- elementary step Al(C2H5)3Cl* → Al(C2H5)2Cl* + C2H5* on θ-CuAl2(001) with Al termination: rev-vdW-DF2 d(Al–C) at the transition state for the bond being cleaved 3.13 Å, abs(ν_imag) at the TS, rigid slab 55 cm⁻¹, total net Bader charge of the adsorbed species in the TS geometry -0.96 e, E_ZPE(TS) − E_ZPE(IS) 0.01 eV
- the reaction AlH(CH3)2I* + TiI3* → Ti(CH3)I3* + AlH(CH3)I* on Al-terminated Al3Ti(110): rev-vdW-DF2 d(Al–C) at the transition state for the bond being cleaved 2.30 Å, C-Ti separation at the saddle point for the nascent bond 2.92 Å, abs(ν_imag) at the TS, rigid slab 164 cm⁻¹, total net Bader charge of the adsorbed species in the TS geometry -2.32 e, E_ZPE(TS) − E_ZPE(IS) -0.01 eV
- the reaction Al(CH2CHCH2)I* → AlI* + CH2CHCH2* on Al/Ni-terminated NiAl(110): rev-vdW-DF2 (remark: the saddle has no imaginary mode on a rigid slab) d(Al–C) at the transition state for the bond being cleaved 3.29 Å, total net Bader charge of the adsorbed species in the TS geometry -0.13 e, E_ZPE(TS) − E_ZPE(IS) -0.03 eV
- reaction Al(CH3CH(CH2)CH3)2(CH3CH(CH3)O)* → Al(CH3CH(CH2)CH3)(CH3CH(CH3)O)* + CH3CH(CH2)CH3* on Al-terminated γ-TiAl(110): rev-vdW-DF2 d(Al–C) at the transition state for the bond being cleaved 2.50 Å, abs(ν_imag) at the TS, rigid slab 87 cm⁻¹, total net Bader charge of the adsorbed species in the TS geometry -1.14 e, E_ZPE(TS) − E_ZPE(IS) -0.01 eV